Rb₂Bi₄Se₇ (rubidium bismuth selenide) (P2₁/m, #11) by r2SCAN+rVV10 → shear modulus 18 GPa, modulus of elasticity 46 GPa
Ga2SiS (I-42d) by r2SCAN+rVV10 → shear modulus 41 GPa, modulus of elasticity 103 GPa
Ag2Cu2O3 (I41/amd) by r²SCAN → shear modulus 19 GPa, modulus of elasticity 53 GPa
aluminum tantalate (AlTaO₄) (Pbcn, #60) by r²SCAN → shear modulus 143 GPa, modulus of elasticity 363 GPa
Sc₃Bi₂Se (scandium bismuth selenide) (Immm, #71) by r²SCAN → shear modulus 41 GPa, modulus of elasticity 103 GPa
wurtz-stannite GaCd₂AgS₄ by r2SCAN+rVV10 → shear modulus 18 GPa, modulus of elasticity 48 GPa
Cu₂Ta₄O₁₁ (copper tantalum oxide) (C2/c, #15) by r²SCAN → shear modulus 44 GPa, modulus of elasticity 124 GPa
Zr₂PTe (R3m, #160) by r²SCAN → shear modulus 62 GPa, modulus of elasticity 156 GPa
U-Mn compound UMn (Fd3̄m, #227) by r²SCAN → shear modulus 103 GPa, modulus of elasticity 229 GPa
Sc₃AlN₂ (scandium aluminum nitride) (Cmcm, #63) by r²SCAN → shear modulus 106 GPa, modulus of elasticity 253 GPa
Ba₃Bi₂NbO₉ (barium bismuth niobium oxide) (C2/m, #12) by r2SCAN+rVV10 → shear modulus 39 GPa, modulus of elasticity 106 GPa
Sc₂TlS (scandium thallium sulfide) (R3̄m, #166) by r²SCAN → shear modulus 45 GPa, modulus of elasticity 113 GPa
CdSiP2 (I-42d) by r2SCAN+rVV10 → shear modulus 42 GPa, modulus of elasticity 109 GPa
YAgSi (yttrium silver silicide) (P6̄2m, #189) by r²SCAN → shear modulus 60 GPa, modulus of elasticity 148 GPa
Ni₃₄Zr₃O₄₀ (nickel zirconium oxide) (I4/mmm, #139) by r2SCAN+U → shear modulus 94 GPa, modulus of elasticity 242 GPa
In₃GaO₆ (indium gallium oxide) (R3, #146) by r²SCAN → shear modulus 75 GPa, modulus of elasticity 197 GPa
Ti₄CN₃ (I4/mmm, #139) by r²SCAN → shear modulus 210 GPa, modulus of elasticity 507 GPa
Y-Co-Cu compound Y₄Co₃Cu (Pmm2, #25) by GGA-PBEsol → shear modulus 25 GPa, modulus of elasticity 69 GPa
Mg-Al compound MgAl₂ (Fd3̄m, #227) by r²SCAN → shear modulus 36 GPa, modulus of elasticity 91 GPa
Ag₂GeS₃ (Cc, #9) by r²SCAN → shear modulus 14 GPa, modulus of elasticity 38 GPa
inverse Heusler CoFe₂Si by r²SCAN → shear modulus 112 GPa, modulus of elasticity 287 GPa
MgCu₂SiSe₃S (Cm, #8) by r2SCAN+rVV10 → shear modulus 27 GPa, modulus of elasticity 72 GPa
NiAs-type ScTe (P63/mmc) by r2SCAN+rVV10 → shear modulus 39 GPa, modulus of elasticity 98 GPa
β-chromium arsenate by r²SCAN → shear modulus 65 GPa, modulus of elasticity 163 GPa